Calculated properties

With LDA+SOC, we obtain for MnCo2Al4 in R-3m (remark: not the ground state) an electronic DOS in a window of about ±0.2 eV centered on the Fermi energy of 0.466 states/eV per atom, a maximum local spin moment of 2.530 μ_B and a magnitude of the largest atomic orbital magnetic moment of 0.028 μ_B.